- AlRh (space group Pm3̄m), vacancy-assisted Ag migration, substitutional on the Al site, paired with V_Al: DFT-r2SCAN Bader charge of Ag (at the transition state) 0.05 e, magnetic moment of Ag (at the transition state) 0 μB, relaxation volume (at the transition state) 6.4 Å³, shortest Ag-Rh distance (at the transition state) 2.45 Å